When BaVO2N (Cm, monoclinic) is calculated with r2SCAN+rVV10, the ΔHf is -2.39 eV/atom.
We ran r²SCAN on Fe3Sc2Ga3S12 (P63, hexagonal) and found that its ΔHf is -0.99 eV/atom.
When Co3O(SeO4)(OH)4 (P1, triclinic) is calculated with r2SCAN+U, the ΔHf is -1.04 eV/atom.
When TiVGe (P4/nmm, tetragonal) is calculated with r²SCAN, the ΔHf is -0.63 eV/atom.
When LiTlSnTe2 (P4/nmm, tetragonal) is calculated with r2SCAN+rVV10, the ΔHf is -0.51 eV/atom.
When MoCl2F (C2/m, monoclinic) is calculated with r2SCAN+rVV10, the ΔHf is -1.66 eV/atom.
When LuScPt2In (P42/mnm) is calculated with r²SCAN, the ΔHf is -1.15 eV/atom.
We ran GGA-PBE on Ca2SmPbN (P4/mmm, tetragonal) and found that its ΔHf is -0.91 eV/atom.
When NbAu2 (P6/mmm, hexagonal) is calculated with r²SCAN, the ΔHf is -0.17 eV/atom.
We ran r2SCAN+U on AgVF7 (P21, monoclinic) and found that its ΔHf is -2.29 eV/atom.
We ran r2SCAN+U on NbReO6 (R3, rhombohedral) and found that its ΔHf is -2.29 eV/atom.
When LiCoP2O7 (P21, monoclinic) is calculated with r2SCAN+U, the ΔHf is -2.22 eV/atom.